DFT results

compound	case	method	remark	result
reaction Ti(CH3CH(CH3)O)4(g) + 3 SiH3Cl(g) → TiSi2(s) + SiHCl3(g) + 4 CH3C(CH3)O(g) + 6 H2(g)	-	ωB97M-V with measured sublimation enthalpies and rev-vdW-DF2's formation energy of the solid	this method missed its lab check	reaction enthalpy at 298 K 3.86 eV
clean Ru(0001) surface	reaction HfCpCl3 → C5H4Cl3Hf* + H* (by C-H scission; HfCpCl3 = trichloro(cyclopentadienyl)hafnium) at a full inhibitor layer of butanethiol (bound by BuSH → C4H9S* + ½ H2; 5.7 per nm²), at a gas pressure of 10 Pa, in a 1.57 nm² simulation cell	transition-state theory on optB88-vdW//r²SCAN+rVV10	not checked against measurements; from a constrained structure, not a true saddle; the inhibitors move aside, over an unknown barrier; with estimated vibrations	log10 of the rate constant of the reaction from the adsorbed state in s⁻¹ (250 °C) -42.4